Calculated properties

Task: estimate the r²SCAN+U and HSE06 result for KV(SO<sub>4</sub>)<sub>2</sub> in R-3.
Answer: highest polar longitudinal frequency 1289 cm-1

In experiments on ZrO2 (fluorite, Fm-3m), the zone-centre LO phonon is 680 cm⁻¹.
Q: What does DFT (r2SCAN) give for ZrO2 in P42/nmc?
A: The highest polar longitudinal frequency is 745 cm-1.

Q: What does r²SCAN+U and HSE06 give for CaLaMnCrO<sub>6</sub> in Pc?
A: The highest polar longitudinal frequency is 759 cm-1.

Task: estimate the r²SCAN and r²SCAN+rVV10 result for In3ZrF7 in P1.
Answer: highest polar longitudinal frequency 566 cm-1

Q: What does r²SCAN+U and HSE06 give for caesium hexafluorocobaltate(IV) in Fm-3m?
A: The highest polar longitudinal frequency is 659 cm-1.

Task: estimate the r²SCAN+U and HSE06 result for CrPrTeO6 in #163.
Answer: highest polar longitudinal frequency 741 cm-1

Task: estimate the r²SCAN and r²SCAN+rVV10 result for BaB<sub>2</sub>S<sub>4</sub> in R-3c.
Answer: highest polar longitudinal frequency 951 cm-1

Task: estimate the r²SCAN and HSE06 result for Gd2Si2O7 in P-1.
Answer: highest polar longitudinal frequency 1080 cm-1

Q: What does r²SCAN and r²SCAN+rVV10 give for Tl<sub>4</sub>SiS<sub>4</sub> in Cc?
A: The highest polar longitudinal frequency is 523 cm-1.

Task: estimate the r²SCAN and HSE06 result for Mn<sub>2</sub>AlCr<sub>3</sub>S<sub>8</sub> in R-3m.
Answer: highest polar longitudinal frequency 409 cm-1

Q: What does r²SCAN and r²SCAN+rVV10 give for TlCdCl3 in Pnma?
A: The highest polar longitudinal frequency is 244 cm-1.

Task: estimate the r²SCAN and r²SCAN+rVV10 result for Ba2ScAlTe5 in Cmc21.
Answer: highest polar longitudinal frequency 358 cm-1

Task: estimate the DFT (r2SCAN) result for PZT 60/40 in Cm.
Answer: highest polar longitudinal frequency 804 cm-1

Q: What does r²SCAN+U and HSE06 give for cobalt(II) metaphosphate in C2/c?
A: The highest polar longitudinal frequency is 1369 cm-1.

Q: What does DFT (r2SCAN) give for MgPdPt<sub>2</sub>O<sub>6</sub> in Cmmm?
A: The highest polar longitudinal frequency is 737 cm-1.

Q: What does DFT (r2SCAN) give for half-Heusler YNiSb?
A: The highest polar longitudinal frequency is 210 cm-1.